Simulation summary

The O atom (of those within 4 Å) whose 1s level changes most at an O vacancy (charge 0) in amorphous 3:2:1 indium-gallium-zinc oxide was studied in LAK with a full core hole on r²SCAN geometries (remark: such values missed their lab check; a learned potential made the glass; some sites may ionize in a larger cell; some sites aren't minima in HSE06; some sites include a lasting rearrangement of the glass), where its mean O K-edge centroid energy for O bonded to 3 In (3 sites, 528–548 eV window, 1 eV broadening, calibrated against the experimental ZnO peak) equals 538.21 eV, its O K-edge XAS centroid (528–548 eV, 1 eV broadening, calibrated to the measured ZnO peak, averaged over the 7 O sites bonded to 1 In, 1 Ga and 1 Zn) equals 538.50 eV, its O K-edge XANES onset energy shift with respect to the same atom in the defect-free host, 32-site average equals -0.33 eV, its shift in the O K-edge onset energy relative to the same atom in the defect-free structure, lowest value among 32 sites equals -1.05 eV, its chemical shift of the O K absorption edge onset relative to the same atom with no defect (top of the range over 32 sites) equals 0.26 eV and its site-to-site variation in the shift of the oxygen K-edge onset (1σ, 32 sites) equals 0.29 eV. A random O atom in amorphous In-Ga-Zn oxide (In:Ga:Zn = 4:1:1) (defect-free) was studied in r²SCAN with a full core hole (remark: such values missed their lab check; a learned potential made the glass), where its normalized first moment of the O K-edge absorption spectrum over 528–548 eV (1 eV broadening, calibrated to the measured ZnO peak, 56-site average) equals 538.33 eV, its center of gravity of the O K-edge absorption spectrum between 528 and 548 eV (broadened by 1 eV, calibrated against the measured peak of ZnO, lowest of 56 sites) equals 537.66 eV, its highest of 56 site-resolved oxygen K-edge absorption centroids (taken from 528 to 548 eV, spectra broadened by 1 eV and calibrated to the experimental ZnO peak) equals 539.00 eV, its O K-edge centroid scatter (1σ, 56 sites) equals 0.30 eV and its center of gravity of the O K-edge absorption between 528 and 548 eV, averaged over the 9 sites with 2 In and 1 Ga nearest neighbors (1 eV broadening, calibrated against the experimental ZnO peak) equals 538.38 eV. Within LAK with a full core hole on r²SCAN geometries, a random O atom in amorphous In-Ga-Zn oxide (In:Ga:Zn = 2:1:3) (defect-free) (remark: such values missed their lab check; a learned potential made the glass) is found to have an O K-edge XAS centroid (528–548 eV, 1 eV broadening, calibrated to the measured ZnO peak, averaged over the 5 O sites bonded to 2 In, 1 Ga and 1 Zn) of 538.62 eV, a center of gravity of the O K-edge absorption between 528 and 548 eV, averaged over the 8 sites with 2 In and 2 Zn nearest neighbors (1 eV broadening, calibrated against the experimental ZnO peak) of 538.29 eV, a center of gravity of the O K-edge absorption between 528 and 548 eV, averaged over the 6 sites with 3 In and 1 Zn nearest neighbors (1 eV broadening, calibrated against the experimental ZnO peak) of 538.26 eV, an O K-edge XAS centroid (528–548 eV, 1 eV broadening, calibrated to the measured ZnO peak, averaged over the 4 O sites bonded to 1 In, 1 Ga and 1 Zn) of 538.35 eV, an O K-edge XAS centroid (528–548 eV, 1 eV broadening, calibrated to the measured ZnO peak, averaged over the 11 O sites bonded to 1 In, 1 Ga and 2 Zn) of 538.43 eV and a center of gravity of the O K-edge absorption between 528 and 548 eV, averaged over the 4 sites with 1 In and 3 Zn nearest neighbors (1 eV broadening, calibrated against the experimental ZnO peak) of 538.57 eV. A random O atom in amorphous 1:2:1 indium-gallium-zinc oxide (without defects) was studied in r²SCAN with a full core hole (remark: such values missed their lab check; a learned potential made the glass), where its center of gravity of the O K-edge absorption between 528 and 548 eV, averaged over the 7 sites with 2 In and 1 Ga nearest neighbors (1 eV broadening, calibrated against the experimental ZnO peak) equals 538.54 eV, its O K-edge XAS centroid (528–548 eV, 1 eV broadening, calibrated to the measured ZnO peak, averaged over the 6 O sites bonded to 2 In, 1 Ga and 1 Zn) equals 538.60 eV, its center of gravity of the O K-edge absorption between 528 and 548 eV, averaged over the 14 sites with 1 In and 2 Ga nearest neighbors (1 eV broadening, calibrated against the experimental ZnO peak) equals 538.63 eV, its O K-edge XAS centroid (528–548 eV, 1 eV broadening, calibrated to the measured ZnO peak, averaged over the 4 O sites bonded to 1 In, 2 Ga and 1 Zn) equals 538.84 eV, its O K-edge XAS centroid (528–548 eV, 1 eV broadening, calibrated to the measured ZnO peak, averaged over the 8 O sites bonded to 1 In, 1 Ga and 1 Zn) equals 538.47 eV and its O K-edge XAS centroid (528–548 eV, 1 eV broadening, calibrated to the measured ZnO peak, averaged over the 4 O sites bonded to 1 In, 1 Ga and 2 Zn) equals 538.48 eV.